Relaxed structures from a DFT study of the etch step (*Si)2(*SiBr)SiBr + F(g) → (*Si)2SiBrF + *SiBr• (F• breaking the Si-Si dimer bond) on Si(100)-(2×1), with one Br on each dimer atom

They can include metastable forms and reference structures, such as a clean host or a free molecule. Learned potentials proposed many of the starting structures, and made any amorphous part.

A slab (Br8FH16Si56, net moment 1 μB), relaxed in r2SCAN+rVV10 with the first 32 atoms held:
81
Lattice="10.8715 0 0 0 10.8715 0 0 0 25" pbc="T T F"
H 0.806 0.806 6.004
H 6.24 0.804 6
H 1.912 1.912 6.004
H 7.349 1.914 6
H 3.524 3.524 6.004
H 8.958 3.522 6
H 4.63 4.63 6.004
H 10.067 4.632 6
H 0.804 6.24 6
H 6.242 6.242 6.004
H 1.914 7.349 6
H 7.348 7.348 6.004
H 3.522 8.958 6
H 8.959 8.959 6.004
H 4.632 10.067 6
H 10.066 10.066 6.004
Si 0 0 6.927
Si 5.436 0 6.927
Si 2.718 2.718 6.927
Si 8.154 2.718 6.927
Si 0 5.436 6.927
Si 5.436 5.436 6.927
Si 2.718 8.154 6.927
Si 8.154 8.154 6.927
Si 4.077 1.359 8.286
Si 9.513 1.359 8.286
Si 1.359 4.077 8.286
Si 6.795 4.077 8.286
Si 4.077 6.795 8.286
Si 9.513 6.795 8.286
Si 1.359 9.513 8.286
Si 6.795 9.513 8.286
Si 8.133 0.021 9.643
Si 5.452 2.7 9.639
Si 10.849 2.741 9.647
Si 8.181 5.412 9.636
Si 2.699 5.451 9.646
Si 0.025 8.126 9.646
Si 5.413 8.179 9.645
Si 2.735 10.856 9.638
Si 1.365 1.367 10.926
Si 4.078 4.074 10.932
Si 6.806 6.794 10.909
Si 9.517 9.514 10.921
Si 6.788 1.359 11.067
Si 9.506 4.077 11.081
Si 1.356 6.777 11.084
Si 4.069 9.526 11.072
Si 0.005 0.013 12.247
Si 5.454 5.439 12.233
Si 8.161 8.148 12.237
Si 2.724 2.711 12.263
Si 5.431 0.012 12.473
Si 8.135 2.726 12.471
Si 10.861 5.422 12.497
Si 2.71 8.16 12.459
Si 9.534 1.275 13.677
Si 1.445 4.015 13.737
Si 6.717 4.14 13.741
Si 4.173 6.767 13.68
Si 9.444 6.861 13.739
Si 6.857 9.448 13.697
Si 1.263 9.555 13.717
Si 4.018 1.428 13.756
Si 3.235 5.018 14.895
Si 7.646 5.943 14.934
Si 5.955 7.654 14.927
Si 8.626 10.378 14.919
Si 2.269 0.382 14.958
Si 4.908 3.264 14.971
Si 10.33 8.676 14.954
Si 1.077 2.397 15.429
Br 10.095 2.616 16.629
F 2.168 2.812 16.553
Br 2.583 5.801 16.873
Br 2.949 10.538 16.949
Br 7.92 10.791 16.983
Br 5.451 2.809 17.074
Br 8.149 5.533 17.06
Br 5.492 8.046 17.059
Br 10.77 8.283 17.093

A slab (Br8FH16Si56, net moment 1 μB), relaxed in r2SCAN+rVV10 with the first 32 atoms held:
81
Lattice="10.8715 0 0 0 10.8715 0 0 0 25" pbc="T T F"
H 0.806 0.806 6.004
H 6.24 0.804 6
H 1.912 1.912 6.004
H 7.349 1.914 6
H 3.524 3.524 6.004
H 8.958 3.522 6
H 4.63 4.63 6.004
H 10.067 4.632 6
H 0.804 6.24 6
H 6.242 6.242 6.004
H 1.914 7.349 6
H 7.348 7.348 6.004
H 3.522 8.958 6
H 8.959 8.959 6.004
H 4.632 10.067 6
H 10.066 10.066 6.004
Si 0 0 6.927
Si 5.436 0 6.927
Si 2.718 2.718 6.927
Si 8.154 2.718 6.927
Si 0 5.436 6.927
Si 5.436 5.436 6.927
Si 2.718 8.154 6.927
Si 8.154 8.154 6.927
Si 4.077 1.359 8.286
Si 9.513 1.359 8.286
Si 1.359 4.077 8.286
Si 6.795 4.077 8.286
Si 4.077 6.795 8.286
Si 9.513 6.795 8.286
Si 1.359 9.513 8.286
Si 6.795 9.513 8.286
Si 8.129 0.023 9.645
Si 5.451 2.7 9.638
Si 10.856 2.737 9.645
Si 8.182 5.411 9.646
Si 2.695 5.458 9.647
Si 0.024 8.127 9.635
Si 5.415 8.174 9.642
Si 2.736 10.855 9.64
Si 1.362 1.358 10.932
Si 4.07 4.071 10.926
Si 6.793 6.791 10.921
Si 9.514 9.502 10.908
Si 6.782 1.367 11.072
Si 9.531 4.079 11.084
Si 1.359 6.801 11.08
Si 4.077 9.519 11.068
Si 5.423 5.432 12.247
Si 8.16 8.147 12.237
Si 10.868 10.854 12.233
Si 2.725 2.713 12.263
Si 5.425 0.005 12.472
Si 8.149 2.725 12.458
Si 0.014 5.447 12.496
Si 2.71 8.172 12.471
Si 9.54 1.262 13.681
Si 1.422 3.993 13.736
Si 6.754 4.173 13.716
Si 4.159 6.77 13.678
Si 9.447 6.863 13.738
Si 6.86 9.451 13.696
Si 1.296 9.591 13.74
Si 4.009 1.417 13.755
Si 0.418 2.202 14.895
Si 5.929 7.681 14.917
Si 10.366 8.66 14.933
Si 8.655 10.351 14.929
Si 2.173 0.528 14.97
Si 5.056 3.166 14.956
Si 7.632 5.977 14.953
Si 3.043 4.357 15.428
F 2.627 3.26 16.547
Br 2.831 6.203 16.64
Br 5.773 2.484 16.946
Br 10.509 2.856 16.872
Br 5.52 8.394 16.979
Br 8.021 5.538 17.093
Br 10.78 8.15 17.056
Br 8.268 10.811 17.062
Br 2.625 10.855 17.074

A slab (Br8FH16Si56, net moment 1 μB), relaxed in r2SCAN+rVV10 with the first 32 atoms held:
81
Lattice="10.8715 0 0 0 10.8715 0 0 0 25" pbc="T T F"
H 0.806 0.806 6.004
H 6.24 0.804 6
H 1.912 1.912 6.004
H 7.349 1.914 6
H 3.524 3.524 6.004
H 8.958 3.522 6
H 4.63 4.63 6.004
H 10.067 4.632 6
H 0.804 6.24 6
H 6.242 6.242 6.004
H 1.914 7.349 6
H 7.348 7.348 6.004
H 3.522 8.958 6
H 8.959 8.959 6.004
H 4.632 10.067 6
H 10.066 10.066 6.004
Si 0 0 6.927
Si 5.436 0 6.927
Si 2.718 2.718 6.927
Si 8.154 2.718 6.927
Si 0 5.436 6.927
Si 5.436 5.436 6.927
Si 2.718 8.154 6.927
Si 8.154 8.154 6.927
Si 4.077 1.359 8.286
Si 9.513 1.359 8.286
Si 1.359 4.077 8.286
Si 6.795 4.077 8.286
Si 4.077 6.795 8.286
Si 9.513 6.795 8.286
Si 1.359 9.513 8.286
Si 6.795 9.513 8.286
Si 8.132 0.023 9.642
Si 5.456 2.697 9.644
Si 10.851 2.739 9.641
Si 8.175 5.414 9.642
Si 2.695 5.458 9.643
Si 0.022 8.133 9.644
Si 5.414 8.175 9.641
Si 2.741 10.848 9.643
Si 1.36 1.358 10.919
Si 4.074 4.077 10.923
Si 6.793 6.795 10.92
Si 9.511 9.514 10.923
Si 6.794 1.357 11.076
Si 9.515 4.076 11.074
Si 1.361 6.795 11.079
Si 4.078 9.51 11.078
Si 0.005 0.001 12.245
Si 2.716 2.712 12.244
Si 5.433 5.437 12.242
Si 8.152 8.154 12.242
Si 8.152 2.721 12.47
Si 10.869 5.437 12.474
Si 2.72 8.153 12.479
Si 5.439 10.867 12.476
Si 9.567 1.29 13.721
Si 4.019 1.425 13.723
Si 1.432 4.019 13.724
Si 6.733 4.147 13.717
Si 4.143 6.726 13.729
Si 9.444 6.862 13.719
Si 6.86 9.442 13.73
Si 1.296 9.579 13.729
Si 2.229 0.502 14.941
Si 0.512 2.205 14.918
Si 4.945 3.219 14.929
Si 3.234 4.922 14.945
Si 7.656 5.935 14.938
Si 5.943 7.639 14.941
Si 10.376 8.648 14.939
Si 8.665 10.355 14.938
Br 2.731 0.002 17.042
Br 10.749 2.632 17.047
Br 5.48 2.696 17.017
Br 2.674 5.359 17.031
Br 8.232 5.399 17
Br 0.034 8.105 17.018
Br 5.415 8.142 17.036
Br 8.16 10.859 17.041
F 0.03 4.387 18.34

A slab (Br8FH16Si56), relaxed in r2SCAN+rVV10 with the first 32 atoms held:
81
Lattice="10.8715 0 0 0 10.8715 0 0 0 25" pbc="T T F"
H 0.806 0.806 6.004
H 6.24 0.804 6
H 1.912 1.912 6.004
H 7.349 1.914 6
H 3.524 3.524 6.004
H 8.958 3.522 6
H 4.63 4.63 6.004
H 10.067 4.632 6
H 0.804 6.24 6
H 6.242 6.242 6.004
H 1.914 7.349 6
H 7.348 7.348 6.004
H 3.522 8.958 6
H 8.959 8.959 6.004
H 4.632 10.067 6
H 10.066 10.066 6.004
Si 0 0 6.927
Si 5.436 0 6.927
Si 2.718 2.718 6.927
Si 8.154 2.718 6.927
Si 0 5.436 6.927
Si 5.436 5.436 6.927
Si 2.718 8.154 6.927
Si 8.154 8.154 6.927
Si 4.077 1.359 8.286
Si 9.513 1.359 8.286
Si 1.359 4.077 8.286
Si 6.795 4.077 8.286
Si 4.077 6.795 8.286
Si 9.513 6.795 8.286
Si 1.359 9.513 8.286
Si 6.795 9.513 8.286
Si 8.129 0.023 9.643
Si 5.449 2.7 9.646
Si 10.856 2.736 9.638
Si 8.179 5.413 9.646
Si 2.699 5.457 9.646
Si 0.023 8.132 9.646
Si 5.413 8.177 9.636
Si 2.741 10.848 9.649
Si 1.359 1.36 10.926
Si 4.07 4.075 10.936
Si 6.792 6.801 10.912
Si 9.515 9.516 10.92
Si 6.781 1.356 11.074
Si 9.527 4.073 11.073
Si 1.364 6.8 11.082
Si 4.074 9.498 11.08
Si 5.432 5.454 12.239
Si 8.153 8.158 12.237
Si 2.711 2.71 12.265
Si 0.013 10.867 12.255
Si 8.154 2.713 12.453
Si 0.021 5.428 12.481
Si 2.711 8.167 12.507
Si 5.433 10.852 12.482
Si 9.54 1.264 13.709
Si 4.013 1.407 13.722
Si 6.758 4.164 13.681
Si 4.128 6.715 13.748
Si 9.468 6.87 13.696
Si 6.858 9.433 13.737
Si 1.33 9.638 13.746
Si 1.421 3.994 13.764
Si 5 3.218 14.907
Si 7.665 5.953 14.926
Si 5.943 7.632 14.941
Si 10.403 8.665 14.921
Si 0.374 2.235 14.962
Si 3.252 4.894 14.974
Si 8.666 10.333 14.951
Si 2.352 0.945 15.369
F 2.792 2.133 16.414
Br 2.678 10.127 16.785
Br 5.767 2.618 16.901
Br 10.556 2.9 16.966
Br 8.091 5.475 17.044
Br 10.786 7.954 16.989
Br 2.792 5.431 17.076
Br 5.554 8.111 17.074
Br 8.242 10.782 17.081

A slab (Br8FH16Si56, net moment 1 μB), relaxed in r2SCAN+rVV10 with the first 32 atoms held:
81
Lattice="10.8715 0 0 0 10.8715 0 0 0 25" pbc="T T F"
H 0.806 0.806 6.004
H 6.24 0.804 6
H 1.912 1.912 6.004
H 7.349 1.914 6
H 3.524 3.524 6.004
H 8.958 3.522 6
H 4.63 4.63 6.004
H 10.067 4.632 6
H 0.804 6.24 6
H 6.242 6.242 6.004
H 1.914 7.349 6
H 7.348 7.348 6.004
H 3.522 8.958 6
H 8.959 8.959 6.004
H 4.632 10.067 6
H 10.066 10.066 6.004
Si 0 0 6.927
Si 5.436 0 6.927
Si 2.718 2.718 6.927
Si 8.154 2.718 6.927
Si 0 5.436 6.927
Si 5.436 5.436 6.927
Si 2.718 8.154 6.927
Si 8.154 8.154 6.927
Si 4.077 1.359 8.286
Si 9.513 1.359 8.286
Si 1.359 4.077 8.286
Si 6.795 4.077 8.286
Si 4.077 6.795 8.286
Si 9.513 6.795 8.286
Si 1.359 9.513 8.286
Si 6.795 9.513 8.286
Si 8.125 0.025 9.646
Si 5.451 2.699 9.645
Si 10.856 2.735 9.638
Si 8.179 5.413 9.645
Si 2.7 5.452 9.64
Si 0.021 8.133 9.643
Si 5.412 8.18 9.635
Si 2.741 10.849 9.647
Si 1.366 1.364 10.926
Si 4.073 4.077 10.933
Si 6.793 6.805 10.909
Si 9.513 9.516 10.921
Si 6.777 1.356 11.084
Si 9.526 4.068 11.072
Si 1.359 6.788 11.068
Si 4.077 9.506 11.081
Si 0.012 0.004 12.247
Si 5.439 5.454 12.233
Si 8.147 8.161 12.237
Si 2.711 2.723 12.264
Si 8.159 2.711 12.458
Si 0.012 5.431 12.472
Si 2.725 8.135 12.471
Si 5.422 10.861 12.496
Si 9.554 1.263 13.716
Si 4.015 1.444 13.737
Si 6.768 4.174 13.681
Si 4.14 6.717 13.74
Si 9.448 6.858 13.696
Si 6.861 9.444 13.738
Si 1.277 9.538 13.678
Si 1.427 4.019 13.756
Si 5.018 3.234 14.896
Si 7.654 5.957 14.928
Si 5.942 7.647 14.933
Si 10.38 8.627 14.917
Si 0.381 2.27 14.957
Si 3.264 4.908 14.971
Si 8.677 10.33 14.953
Si 2.395 1.078 15.43
F 2.811 2.175 16.548
Br 2.609 10.104 16.642
Br 5.799 2.582 16.873
Br 10.536 2.951 16.947
Br 10.79 7.915 16.981
Br 2.81 5.451 17.074
Br 8.043 5.495 17.06
Br 5.529 8.154 17.057
Br 8.284 10.77 17.093

A slab (Br8FH16Si56, net moment 1 μB), relaxed in r2SCAN+rVV10 with the first 32 atoms held:
81
Lattice="10.8715 0 0 0 10.8715 0 0 0 25" pbc="T T F"
H 0.806 0.806 6.004
H 6.24 0.804 6
H 1.912 1.912 6.004
H 7.35 1.914 6
H 3.524 3.524 6.004
H 8.958 3.522 6
H 4.63 4.63 6.004
H 10.067 4.632 6
H 0.804 6.24 6
H 6.242 6.242 6.004
H 7.348 7.348 6.004
H 1.914 7.35 6
H 3.522 8.958 6
H 8.959 8.959 6.004
H 4.632 10.067 6
H 10.066 10.066 6.004
Si 0 0 6.927
Si 5.436 0 6.927
Si 2.718 2.718 6.927
Si 8.154 2.718 6.927
Si 0 5.436 6.927
Si 5.436 5.436 6.927
Si 2.718 8.154 6.927
Si 8.154 8.154 6.927
Si 4.077 1.359 8.286
Si 9.513 1.359 8.286
Si 1.359 4.077 8.286
Si 6.795 4.077 8.286
Si 4.077 6.795 8.286
Si 9.513 6.795 8.286
Si 1.359 9.513 8.286
Si 6.795 9.513 8.286
Si 8.134 0.02 9.648
Si 5.461 2.693 9.641
Si 10.858 2.737 9.64
Si 8.165 5.42 9.639
Si 2.693 5.461 9.646
Si 0.022 8.132 9.647
Si 5.417 8.168 9.64
Si 2.734 10.861 9.639
Si 1.365 1.368 10.941
Si 4.079 4.075 10.916
Si 6.786 6.789 10.94
Si 9.514 9.511 10.932
Si 9.512 4.081 11.048
Si 4.073 9.514 11.049
Si 6.795 1.359 11.082
Si 1.357 6.797 11.087
Si 2.745 2.725 12.261
Si 5.43 5.409 12.261
Si 8.155 8.148 12.257
Si 0.006 10.87 12.257
Si 8.176 2.723 12.455
Si 10.849 5.426 12.461
Si 2.728 8.176 12.461
Si 5.43 10.85 12.455
Si 9.573 1.295 13.725
Si 4.009 1.385 13.721
Si 1.401 3.987 13.704
Si 6.769 4.146 13.721
Si 4.167 6.752 13.704
Si 9.452 6.863 13.746
Si 6.859 9.453 13.725
Si 1.291 9.574 13.746
Si 0.489 2.212 14.941
Si 5.126 3.028 14.926
Si 5.942 7.664 14.941
Si 8.655 10.37 14.934
Si 2.2 0.507 14.953
Si 2.622 5.532 14.977
Si 7.647 5.954 14.953
Si 10.356 8.669 14.966
F 1.489 6.666 15.194
Br 5.752 2.404 16.947
Br 10.824 2.8 17.015
Br 5.353 8.199 17.015
Br 2.705 0.044 17.066
Br 3.156 4.996 17.055
Br 8.111 5.45 17.066
Br 10.748 8.278 17.122
Br 8.202 10.822 17.06

A slab (Br8FH16Si56), relaxed in r2SCAN+rVV10 with the first 32 atoms held:
81
Lattice="10.8715 0 0 0 10.8715 0 0 0 25" pbc="T T F"
H 0.806 0.806 6.004
H 6.24 0.804 6
H 1.912 1.912 6.004
H 7.349 1.914 6
H 3.524 3.524 6.004
H 8.958 3.522 6
H 4.63 4.63 6.004
H 10.067 4.632 6
H 0.804 6.24 6
H 6.242 6.242 6.004
H 1.914 7.349 6
H 7.348 7.348 6.004
H 3.522 8.958 6
H 8.959 8.959 6.004
H 4.632 10.067 6
H 10.066 10.066 6.004
Si 0 0 6.927
Si 5.436 0 6.927
Si 2.718 2.718 6.927
Si 8.154 2.718 6.927
Si 0 5.436 6.927
Si 5.436 5.436 6.927
Si 2.718 8.154 6.927
Si 8.154 8.154 6.927
Si 4.077 1.359 8.286
Si 9.513 1.359 8.286
Si 1.359 4.077 8.286
Si 6.795 4.077 8.286
Si 4.077 6.795 8.286
Si 9.513 6.795 8.286
Si 1.359 9.513 8.286
Si 6.795 9.513 8.286
Si 8.139 0.014 9.648
Si 5.468 2.686 9.633
Si 10.859 2.728 9.634
Si 8.162 5.421 9.638
Si 2.688 5.465 9.631
Si 0.011 8.143 9.644
Si 5.425 8.166 9.634
Si 2.733 10.863 9.638
Si 1.35 1.353 10.943
Si 4.078 4.075 10.881
Si 6.8 6.804 10.943
Si 9.499 4.059 11.038
Si 4.095 9.526 11.038
Si 9.512 9.513 10.956
Si 6.8 1.353 11.079
Si 1.351 6.802 11.064
Si 2.734 2.731 12.198
Si 5.423 5.419 12.198
Si 0 0.003 12.276
Si 8.15 8.154 12.276
Si 10.831 5.435 12.409
Si 2.719 8.194 12.409
Si 8.178 2.692 12.463
Si 5.462 10.847 12.463
Si 1.351 3.966 13.618
Si 4.188 6.803 13.617
Si 3.961 1.373 13.652
Si 6.781 4.192 13.652
Si 9.452 6.837 13.729
Si 1.316 9.573 13.73
Si 9.568 1.269 13.785
Si 6.884 9.457 13.785
Si 5.352 2.801 14.824
Si 2.728 5.426 14.761
Si 2.196 0.515 14.926
Si 0.507 2.215 14.915
Si 7.639 5.957 14.926
Si 5.939 7.647 14.915
Si 10.435 8.589 14.926
Si 8.74 10.286 14.993
F 1.93 6.226 15.877
Br 4.003 4.152 16.306
Br 6.399 1.752 16.436
Br 2.792 0.112 17.036
Br 0.076 2.911 16.993
Br 8.04 5.359 17.036
Br 0.066 8.083 17.035
Br 5.243 8.078 16.993
Br 8.544 10.486 17.222

A slab (Br8FH16Si56), relaxed in r2SCAN+rVV10 with the first 32 atoms held:
81
Lattice="10.8715 0 0 0 10.8715 0 0 0 25" pbc="T T F"
H 0.806 0.806 6.004
H 6.24 0.804 6
H 1.912 1.912 6.004
H 7.349 1.914 6
H 3.524 3.524 6.004
H 8.958 3.522 6
H 4.63 4.63 6.004
H 10.067 4.632 6
H 0.804 6.24 6
H 6.242 6.242 6.004
H 1.914 7.349 6
H 7.348 7.348 6.004
H 3.522 8.958 6
H 8.959 8.959 6.004
H 4.632 10.067 6
H 10.066 10.066 6.004
Si 0 0 6.927
Si 5.436 0 6.927
Si 2.718 2.718 6.927
Si 8.154 2.718 6.927
Si 0 5.436 6.927
Si 5.436 5.436 6.927
Si 2.718 8.154 6.927
Si 8.154 8.154 6.927
Si 4.077 1.359 8.286
Si 9.513 1.359 8.286
Si 1.359 4.077 8.286
Si 6.795 4.077 8.286
Si 4.077 6.795 8.286
Si 9.513 6.795 8.286
Si 1.359 9.513 8.286
Si 6.795 9.513 8.286
Si 8.135 0.018 9.642
Si 5.46 2.694 9.64
Si 10.863 2.734 9.635
Si 8.162 5.42 9.635
Si 2.694 5.46 9.64
Si 0.019 8.135 9.642
Si 5.42 8.162 9.635
Si 2.734 10.863 9.635
Si 1.372 1.372 10.941
Si 4.077 4.077 10.915
Si 6.781 6.781 10.941
Si 9.513 9.513 10.931
Si 9.512 4.077 11.036
Si 4.077 9.513 11.036
Si 6.797 1.357 11.074
Si 1.357 6.796 11.074
Si 0.006 0.006 12.24
Si 8.148 8.148 12.24
Si 2.734 2.734 12.251
Si 5.419 5.419 12.252
Si 8.183 2.712 12.437
Si 10.842 5.441 12.437
Si 2.712 8.183 12.437
Si 5.442 10.842 12.437
Si 9.581 1.293 13.718
Si 3.99 1.351 13.687
Si 1.35 3.989 13.687
Si 6.803 4.163 13.687
Si 4.165 6.804 13.687
Si 9.445 6.86 13.718
Si 6.86 9.444 13.718
Si 1.293 9.581 13.718
Si 2.195 0.499 14.925
Si 0.5 2.193 14.925
Si 5.3 2.853 14.875
Si 2.85 5.304 14.873
Si 7.654 5.959 14.925
Si 5.96 7.653 14.926
Si 10.362 8.663 14.899
Si 8.663 10.361 14.899
F 4.078 4.078 15.332
Br 5.836 2.316 16.925
Br 2.316 5.837 16.924
Br 10.869 2.744 17.024
Br 8.159 5.406 17.023
Br 5.41 8.156 17.025
Br 8.262 10.763 17.049
Br 2.747 10.866 17.023
Br 10.762 8.264 17.05

A slab (Br8FH16Si56, net moment 1 μB), relaxed in r2SCAN+rVV10 with the first 32 atoms held:
81
Lattice="10.8715 0 0 0 10.8715 0 0 0 25" pbc="T T F"
H 0.806 0.806 6.004
H 6.24 0.804 6
H 1.912 1.912 6.004
H 7.349 1.914 6
H 3.524 3.524 6.004
H 8.958 3.522 6
H 4.63 4.63 6.004
H 10.067 4.632 6
H 0.804 6.24 6
H 6.242 6.242 6.004
H 1.914 7.349 6
H 7.348 7.348 6.004
H 3.522 8.958 6
H 8.959 8.959 6.004
H 4.632 10.067 6
H 10.066 10.066 6.004
Si 0 0 6.927
Si 5.436 0 6.927
Si 2.718 2.718 6.927
Si 8.154 2.718 6.927
Si 0 5.436 6.927
Si 5.436 5.436 6.927
Si 2.718 8.154 6.927
Si 8.154 8.154 6.927
Si 4.077 1.359 8.286
Si 9.513 1.359 8.286
Si 1.359 4.077 8.286
Si 6.795 4.077 8.286
Si 4.077 6.795 8.286
Si 9.513 6.795 8.286
Si 1.359 9.513 8.286
Si 6.795 9.513 8.286
Si 8.131 0.022 9.645
Si 0 2.732 9.648
Si 5.461 2.693 9.644
Si 8.162 5.423 9.631
Si 2.696 5.458 9.648
Si 0.017 8.137 9.642
Si 5.421 8.154 9.648
Si 2.731 10.863 9.631
Si 4.08 4.073 10.925
Si 9.511 9.514 10.931
Si 1.39 1.368 10.96
Si 9.513 4.093 11.028
Si 6.786 6.763 10.96
Si 4.06 9.512 11.028
Si 6.795 1.358 11.083
Si 1.352 6.802 11.076
Si 0.007 0.001 12.255
Si 2.764 2.735 12.299
Si 5.419 5.389 12.299
Si 8.152 8.147 12.255
Si 8.18 2.752 12.432
Si 10.828 5.456 12.448
Si 2.698 8.197 12.448
Si 5.402 10.845 12.432
Si 9.58 1.329 13.696
Si 1.356 4.017 13.678
Si 4.137 6.798 13.678
Si 6.825 9.446 13.696
Si 4.053 1.385 13.762
Si 6.768 4.101 13.762
Si 9.444 6.88 13.766
Si 1.274 9.581 13.766
Si 0.509 2.214 14.94
Si 2.845 5.309 14.915
Si 5.94 7.645 14.94
Si 8.591 10.435 14.866
Si 2.223 0.502 14.953
Si 5.764 2.39 15.022
Si 7.651 5.931 14.953
Si 10.291 8.734 14.98
F 3.887 4.266 15.554
Br 1.88 6.275 16.628
Br 8.011 0.144 16.929
Br 0.051 2.752 17.047
Br 8.199 5.421 17.045
Br 5.403 8.104 17.047
Br 2.731 10.825 17.045
Br 5.542 2.61 17.218
Br 10.474 8.549 17.197
